Task: estimate the DD-r2SCAN result for Tc on Hf's site in m-HfO2 (net spin 1 μB at charge -2 and 0 μB at charge -3) (remark: one charge is never the lowest (negative U); a lower electronic state was found; the host also self-traps holes; such values missed their lab check).
Answer: vertical emission energy if radiative (hole capture at charge -3) 4.42 eV